First-principles data

formula; symmetry; case; theory; tensile surface stress τ averaged over in-plane directions [N/m]
orthorhombic Sc2SbSe; Pnma; (100) slab, outermost layer Sb (out of SbSe), subsurface Sc, Sc, Se (out of SbSe), SbSe, Sc, Sc, Sc, Sc, SbSe and SbSe; r2SCAN; 0.6